DFT results

H-elimination step cyclo[CH(O)CHCHCH₂CHCH]* → cyclo[CH(O)CHCHCHCHCH]* + H* on an Rh(100) slab | optB88-vdW//rev-vdW-DF2 (remark: not checked against measurements) | reaction energy with each species adsorbed separately: -0.34 eV
the reaction C2H5* + O* → CH3CH* + OH* on Ir(100) | optB88-vdW//rev-vdW-DF2 (remark: not checked against measurements) | reaction energy with each species adsorbed separately: -0.45 eV
the reaction NH* + O* → OH* + N* on Hf/N-terminated HfN(100) | RPBE//rev-vdW-DF2 (remark: not checked against measurements) | reaction energy with each species adsorbed separately: 1.07 eV